* amorphous InGaZnO4, Zn atom (with a share of the trapped electrons; neighbours O at 2.03, 2.03 and 2.30 Å; nearest metal Ga at 2.55 Å; 5.51 Å from the defect) at interstitial H (charge -1; as a hydroxyl; nearest metals Zn at 2.5 Å, Zn at 2.5 Å, Ga at 2.7 Å, In at 2.9 Å and Ga at 3.0 Å): HSE06 on r2SCAN geometries (remark: such values missed their lab check; a learned potential made the glass; it may ionize in a larger cell; metals trap two of the electrons, and in HSE06 such forms are almost never as stable as charge +1; the sign means little, as η is near 1) zinc-67 quadrupolar coupling C_Q -19.3 MHz, quadrupole asymmetry parameter η 0.87
* the aqueous conversion of [ZrCl(H2O)7]³⁺ (dodecahedral, singlet) to [ZrCl(H2O)8]³⁺ (tricapped trigonal prismatic, singlet), balanced by liquid water: LC-ωPBE-D3(BJ)/SMD//B3LYP-D4 with no outer waters (remark: not checked against measurements) standard Gibbs energy change (ΔG°, 25 °C) 27.7 kJ/mol
* reaction CH$_2$CCHCCH$_2$* + O* → CH$_2$CCHCCH* + OH* on the Mo(111) surface: harmonic transition-state theory on rev-vdW-DF2 (remark: this method missed its lab check on barriers) log10 of the forward rate constant in site⁻¹ s⁻¹ at 200 °C and unit coverages 2.2, log10 of the forward rate constant in site⁻¹ s⁻¹ at 300 °C and unit coverages 4.1, log10 of the forward rate constant in site⁻¹ s⁻¹ at 400 °C and unit coverages 5.5, log10 of the backward rate constant in site⁻¹ s⁻¹ at 300 °C and unit coverages 5.7
* MeCN adsorbed on α-cristobalite SiO2(101) with 4.9 single silanols per nm², intact molecule, surface coverage 0.61 nm^-2: r2SCAN+rVV10 q$_{ads}$ (Bader, net) 0.03 e, vacuum energy level shift on adsorption -0.26 eV
* wurtzite AlN (space group P63mc), P on N's site, charge +3, spin 1/2, about C1 symmetry, nucleus: Al with 3 N at 1.83 to 1.85 Å and 1 P at 2.51 Å, 2.51 Å from the atom with the most spin: PBEsol on HSE06 geometries (remark: a lower, rearranged state exists; the isotropic part lacks core polarization) ²⁷Al isotropic hyperfine coupling constant 6.29 MHz, axial part b of the aluminum-27 hyperfine interaction (A∥ = A$_{iso}$ + 2b) 6.48 MHz
* m-ZrO$_2$, interstitial Co: DD-RSH-CAM (remark: a lower state may be missing; a charge may not be stable; the carriers may be the host's own; this method missed its lab check) maximum stable charge state, q$_{max}$ 4 e
* aqueous [Cu(CH$_5$N)(H$_2$O)$_3$]⁺ ion, roughly seesaw, singlet, ligand bound by 1 amine N; ligand, in any protonation state: methylamine: B3LYP-D4/C-PCM with no outer waters length of the O–H bond to the most positive H atom 0.970 Å, zero point energy E$_{ZP}$ 360.7 kJ/mol, CN_Cu 4
* an isolated pair of neutral Ag and Sn atoms, lowest electronic state found, relative to the separate atoms: scalar-relativistic ωB97M-V (remark: not checked against measurements) E$_{int}$ at R = 1.4 Å 46.60 eV, E$_{int}$ at R = 1.5 Å 29.75 eV, E$_{int}$ at R = 1.6 Å 18.87 eV, E$_{int}$ at R = 1.8 Å 6.868 eV, E$_{int}$ at R = 2 Å 1.664 eV, E$_{int}$ at R = 2.2 Å -0.556 eV
* antiparallel-stacked heterobilayer of SnS$_2$ atop H-phase MoTe$_2$ with the stacking sequence AbA BaC, sites labeled bottom to top, uppercase for anions and lowercase for cations, strained to the same lattice parameter: rev-vdW-DF2 (remark: not checked against measurements; rough, as the gap is nearly or fully closed) electrostatic potential difference (vacuum above minus vacuum below) -236.8 mV, rigid-layer shear mode frequency 19.8 cm⁻¹, interlayer breathing mode of rigid layers 30.8 cm⁻¹
* symmetric [1$\bar{1}$0] tilt grain boundary on the (221) plane in rutile TiO$_2$: r²SCAN (remark: not checked against measurements; may depend on the cell's size) separation work 1.33 J m-2
* amorphous indium gallium oxide (1:2 In:Ga) with one O replaced by N, where the host O had one 1.82 Å bond to Ga and two bonds to In of 2.10 and 2.21 Å: DD-PBE0 (remark: a learned potential made the glass; not checked against measurements, and a related check on crystals missed; a single hole may be bound too weakly; one site in one model) E$_c$ − ε(0/+1) 2.02 eV, E$_c$ − ε(−1/0) 1.27 eV, ε(0/+1) − E$_v$ 1.83 eV, ε(−1/0) − E$_v$ 2.57 eV
* appearance of O⁺ from gaseous FeOCl under electron impact (co-products: FeCl + 2 e⁻): ωB97M-V//ωB97X-D3(BJ) (remark: not checked against measurements; a ground state's spin is unsure) minimum energy thermochemically required for the reaction at 0 K 18.21 eV
* gaseous [InI3]2: PBE0-D3(BJ) dipole moment μ 0.63 D, energy of the highest occupied molecular orbital -7.77 eV, computed H-L gap 4.54 eV, zero point energy 10.6 kJ/mol, standard absolute molar entropy, 298 K 593 J/(mol K), strongest IR band position (harmonic) 178 cm⁻¹
* wurtzite GaN with 16.7% In on the cation sublattice, (0001) film, ε$_{xx}$ = ε$_{yy}$ = +3%, single SQS cell (Ga$_{40}$In$_8$N$_{48}$): r2SCAN+rVV10 (remark: the same calculation in HSE06 missed its lab check) computed VBM–CBM gap (counting any defect levels) 1.48 eV
* Al_4 on clean MgO(100), most stable configuration found, no reaction with the surface: rev-vdW-DF2 (remark: the same calculation in r2SCAN+rVV10 missed its lab check; a cluster changed between flat and heaped in this method) energy gain per atom on clustering of isolated adatoms (positive if clustering is favorable) 1.12 eV, detachment energy of one atom to an isolated adatom 2.11 eV, energy per atom above the bulk-metal reference 0.98 eV, binding energy per atom relative to free atoms (positive = bound) 2.37 eV, fragmentation energy, N → 2 + 2 atoms, both fragments adsorbed 2.09 eV
* gas-phase reaction PtCpMe3 → PtCpMe2 + Me: PBE0-D3(BJ) initial-state Pt-C bond length for the ligand that is lost 2.051 Å, Σ(Wiberg-Mayer bond orders) to the leaving ligand 0.72, reciprocal of the compliance constant of the bond that breaks 253 N/m, q$_{Bader}$(LG), reactant (LG = leaving group) -0.12 e, D$_e$ to unrelaxed fragments 291 kJ/mol
* the reaction Ir(CH3NC(CH2)NCH3)* → Ir* + CH3NC(CH2)NCH3* on Si-terminated IrSi(011) (axes b < a < c): r2SCAN+rVV10//rev-vdW-DF2 (remark: this method puts whole depositions too far uphill) ΔE of reaction with adsorbates at infinite separation 0.78 eV
* bare Cu(111) slab, reaction Ru(EtCp)2 → Ru(EtCp)* + EtCp* (Ru(EtCp)2 = bis(ethylcyclopentadienyl)ruthenium) at a full inhibitor layer of 1-octanethiol (bound by OctSH → C8H17S* + ½ H2; 6.1 per nm²), less one molecule per cell,, 1.48 nm² supercell, gas pressure 10 Pa: transition-state theory on optB88-vdW//r2SCAN+rVV10 (remark: not checked against measurements; from a constrained structure, not a true saddle; the inhibitors move aside, over an unknown barrier; with estimated vibrations) log10(k/s⁻¹) from the adsorbed state at 250 °C -45.4
* amorphous multicomponent oxide with In, Ga and Zn cations in a mole ratio of 4:1:1, metal with a share of the trapped electrons at an O vacancy holding one H (charge -1; with two electrons trapped on metals): LAK ΔSCF on r2SCAN geometries (remark: not checked against measurements; a learned potential made the glass; some sites may ionize in a larger cell; some sites aren't minima in HSE06; some sites include a lasting rearrangement of the glass; most sites are probably less stable than at charge +1) 1-standard-deviation spread of the Ga 2p XPS chemical shift over the 4 sites at which that atom is gallium 0.26 eV
* bare W(110) slab, reaction HfCp(NMe2)3 → C11H22HfN3* + H* (by C-H scission; HfCp(NMe2)3 = (cyclopentadienyl)tris(dimethylamido)hafnium) at a full inhibitor layer of acetylacetone (enol) (bound by Hacac → C5H7O2* + ½ H2; 2.7 per nm²), less one molecule per cell,, 1.48 nm² supercell, gas pressure 10 Pa: transition-state theory on optB88-vdW//r2SCAN+rVV10 (remark: not checked against measurements; assumes that the H is carried off; with estimated vibrations) log10 of the site-normalised net rate (s⁻¹) at 150 °C, parallel reactions not considered -1.0, log10 of the site-normalised net rate (s⁻¹) at 250 °C, parallel reactions not considered 0.5, log10 of the site-normalised net rate (s⁻¹) at 350 °C, parallel reactions not considered -0.7
* GaN, Cr on the Ga site, total spin moment of 2 μB in the +1 charge state and 3 μB in the 0 charge state: HISS + one-dimensional multiphonon theory with HSE06 coupling (remark: from an extrapolated curve; other routes probably dominate; such values missed their lab check badly, and real capture can be far faster) direct MPE electron capture cross section at 300 K (initial charge +1) 1.2e-19 cm²
* a regular Hf-O bond near the interface of amorphous HfO2 on amorphous In2O3, 1.5 Å into the amorphous HfO2 from interface 2, total charge 0, reaction: Hf-O + H2O → Hf-OH + H-O: r2SCAN+rVV10 (remark: one path at one site in one model; the bonds that change differ from those named; not checked against measurements) E$_a$,fwd 0.74 eV, barrier height for the reverse reaction 0.35 eV, energy of the final state relative to the initial state 0.39 eV
* oxidative reaction of CH3C(O)OOH with the Ge–Ge linkage of GeF$_3$–GeH$_3$ (a molecular model of germanium) in aqueous medium, reactants plus 3 explicit H2O, etchant conc. 1 M, multistep oxidative route: ωB97M-V/C-PCM//B3LYP-D4 (remark: this method missed its lab check; the change with temperature is unreliable; B3LYP-D4 and ωB97M-V disagree, so the saddle may be misplaced; ωB97M-V's barriers for Ge and SiGe are far above those from measured etch rates) log10 of the reaction rate per bond in 1/s from the Eyring equation at 80 °C with 1 M etchant -0.2
* surface-bound CH on the mixed Al/Co-terminated (110) plane of CoAl, 0.91 nm² surface supercell: rev-vdW-DF2 (remark: not checked against measurements; the program warned about an electronic state) E$_f$ per adsorbate at 6.6 nm⁻² (average, referenced to CH$_4$(g) and H$_2$(g)) 1.02 eV, E$_f$ per adsorbate at 8.8 nm⁻² (average, referenced to CH$_4$(g) and H$_2$(g)) 1.20 eV, E$_f$ per adsorbate at 11.0 nm⁻² (average, referenced to CH$_4$(g) and H$_2$(g)) 1.54 eV